cesium hydrosulfide (CsSH) in I4/m, conduction electrons; r²SCAN + spin-orbit coupling; (S²σ/τ)_max at room temperature: 4.8 ×10¹⁰ W/(m K² s); (S²σ/τ)_max at T = 600 K: 18 ×10¹⁰ W/(m K² s); (S²σ/τ)_max at T = 900 K: 36 ×10¹⁰ W/(m K² s)
TlAgSe in Pnma, conduction electrons; HSE06 + spin-orbit coupling; maximum power factor divided by relaxation time at room temperature with a Seebeck coefficient magnitude of at least 100 μV/K: 8.1 ×10¹⁰ W/(m K² s); maximum power factor divided by relaxation time at 600 K with a Seebeck coefficient magnitude of at least 100 μV/K: 28 ×10¹⁰ W/(m K² s)
CuP10 in P-1, electrons; HSE06 + spin-orbit coupling; (S²σ/τ)_max at room temperature: 12 ×10¹⁰ W/(m K² s); (S²σ/τ)_max at T = 600 K: 20 ×10¹⁰ W/(m K² s); (S²σ/τ)_max at T = 900 K: 24 ×10¹⁰ W/(m K² s)
BaSrZn<sub>2</sub>F<sub>8</sub> in I-4, conduction electrons; HSE06 + spin-orbit coupling; (S²σ/τ)_max at room temperature: 3.1 ×10¹⁰ W/(m K² s); (S²σ/τ)_max at T = 600 K: 8.6 ×10¹⁰ W/(m K² s); (S²σ/τ)_max at T = 900 K: 15 ×10¹⁰ W/(m K² s)